Calculated properties

compound; space group; case; functional; remark; result
Bi25GaO39; P1; Ga on Bi's site, site 1a at 0.25 0.07 0.58; r2SCAN with HSE06 band edges; further charges may be stable; "E(0/-2) - E_VBM 2.80 eV; E_CBM - E(0/-2) 0.62 eV"
ZnBeSe2; No. 122; beryllium monovacancy (V_Be); hybrid DFT (HSE06); further charges may be stable; "E(-1/-2) - E_VBM 1.08 eV; E_CBM - E(-1/-2) 2.53 eV"
β-AgBiSe2; -; lead substitutional on bismuth (Pb_Bi); r2SCAN with HSE06 band edges; -; "E(0/-1) - E_VBM 0.00 eV; E_CBM - E(0/-1) 0.72 eV"
BaTe2; I4/mcm; Te vacancy; DD-RSH-CAM; -; "E(0/-1) - E_VBM 1.31 eV; E_CBM - E(0/-1) 0.01 eV"
ordered Hf0.5Zr0.5O2; No. 7; silicon-vacancy pair (Si_Hf–V_Hf), atomically ordered alloy; hybrid DFT (HSE06); "the host may rearrange around Si_Hf–v_Hf(-1); Si_Hf–v_Hf(-4) may not be converged"; "E(-1/-4) - E_VBM 1.82 eV; E_CBM - E(-1/-4) 3.76 eV"
takedaite (Ca3(BO3)2); -; chlorine substitutional on oxygen (Cl_O); hybrid DFT (HSE06); -; "E(+1/-1) - E_VBM 4.56 eV; E_CBM - E(+1/-1) 2.19 eV"
Li2GeO3; No. 36; native oxygen interstitial (O_i); r2SCAN with HSE06 band edges; -; "E(-1/-2) - E_VBM 3.57 eV; E_CBM - E(-1/-2) 2.10 eV"
CuAu-ordered Ga2AsP; P-4m2; P vacancy; r2SCAN with HSE06 band edges; further charges may be stable; "E(+3/+1) - E_VBM 0.03 eV; E_CBM - E(+3/+1) 1.87 eV; E(+1/-1) - E_VBM 0.91 eV; E_CBM - E(+1/-1) 0.98 eV; E(-1/-2) - E_VBM 1.66 eV; E_CBM - E(-1/-2) 0.23 eV"
AgMg2GaS4; I-42m; N on S's site; hybrid DFT (HSE06); further charges may be stable; "E(0/-1) - E_VBM 0.88 eV; E_CBM - E(0/-1) 2.38 eV"
cubic Y2O3; No. 206; vacancy-hydrogen pair (V_O–H_i); DFT (r2SCAN); -; E(-1/-2) - E_VBM 4.75 eV
Cu2GaBS4; No. 82; sulfur monovacancy (V_S); DD-RSH-CAM; further charges may be stable; "E(+2/0) - E_VBM 0.73 eV; E_CBM - E(+2/0) 2.81 eV; E(0/-1) - E_VBM 2.39 eV; E_CBM - E(0/-1) 1.15 eV; E(-1/-2) - E_VBM 2.64 eV; E_CBM - E(-1/-2) 0.90 eV"
CuNbO3; No. 14; chlorine substitutional on oxygen (Cl_O), on the 4e position, fractional coordinates 0.25, 0.62, 0.01; hybrid DFT (HSE06); further charges may be stable; "E(+1/0) - E_VBM 1.82 eV; E_CBM - E(+1/0) 0.00 eV"
cubic ZnTe; -; nitrogen-phosphorus pair (N_Te–P_Te); hybrid DFT (HSE06); the host may rearrange around N_Te–P_Te(+2); "E(+2/-2) - E_VBM 0.36 eV; E_CBM - E(+2/-2) 1.87 eV"
Mg2TiO4; No. 91; aluminum substitutional on titanium (Al_Ti); hybrid DFT (HSE06); -; "E(+1/-1) - E_VBM 1.20 eV; E_CBM - E(+1/-1) 4.03 eV"
Ba4PtTi2O10; No. 64; barium monovacancy (V_Ba), 8f site at (0, 0.23, 0.1); r2SCAN with HSE06 band edges; further charges may be stable; "E(-1/-2) - E_VBM 0.92 eV; E_CBM - E(-1/-2) 2.79 eV"
BaRh2Si9; C2/c; interstitial H; hybrid DFT (HSE06); -; "E(+1/0) - E_VBM 0.34 eV; E_CBM - E(+1/0) 0.00 eV"